DFT results

α-cristobalite SiO2(101) slab with 4.9 single Si–OH groups per square nanometer of surface, reaction O-H* + Si(OMe)4 + MeNH2 → O-Si(OMe)3* + MeOH + MeNH2 (first ligand exchange), 1.63 nm² cell by RPBE//r2SCAN+rVV10 (remark: r2SCAN+rVV10 missed its lab check on barriers) => reaction barrier with respect to the adsorbed initial state 0.62 eV, barrier height measured from the separated reactants 0.49 eV, reverse activation energy relative to the adsorbed products 1.17 eV, overall Ea (max. rise from any state to a later state, incl. desorption) 0.62 eV